Calculated properties

r2SCAN+rVV10 gives Zr12O13 (C2, #5) (partner: Pt(111), face: (0 0 1)) a work of adhesion to Pt(111) (r2SCAN+rVV10) of 4.19 J m-2 and a Wad/W_coh with Pt(111) (r²SCAN+rVV10) of 0.99.